DFT results

## diamond cubic silicon [Fd-3m, cubic], Au_Si-B_Si associate, charge +1, spin 1/2, about C3v symmetry, nucleus: Au with 1 B at 2.23 Å and 3 Si at 2.51 Å, part of the defect, 2.23 Å from the atom with the most spin
r2SCAN on HSE06 geometries results
remark: sensitive to the k-mesh
net spin on the atom (in its Voronoi cell): 0.125 electrons

## 4H-SiC [P63mc], interstitial W, 4H polytype, charge +1, spin 1/2, about C3v symmetry, nucleus: Si with 4 C at 1.83 to 1.88 Å, 3.99 Å from the atom with the most spin, mean of 3 alike
PBEsol on HSE06 geometries results
net spin on the atom (in its Voronoi cell): 0.008 electrons

## beta-silicon nitride [P6_3/m, hexagonal], point defect Au_Si, charge -2, spin 1/2, about C1 symmetry, nucleus: Si with 4 N at 1.67 to 1.75 Å, 3.14 Å from the atom with the most spin
r2SCAN on HSE06 geometries results
net spin on the atom (in its Voronoi cell): 0.011 electrons

## monoclinic HfO2 [P21/c], interstitial H next to interstitial N, charge +1, spin 1/2, about C1 symmetry, nucleus: Hf with 7 O at 2.05 to 2.33 Å and 1 N at 2.18 Å, 2.18 Å from the atom with the most spin
HSE06 results
remark: this charge is never the stable one
net spin on the atom (in its Voronoi cell): -0.006 electrons
net d spin on the atom (in its PAW sphere): -0.006 electrons